Computed values

1. Cu1 Ga1 W2 in Pmmm, orthorhombic: HSE06 calculated band gap 0.00 eV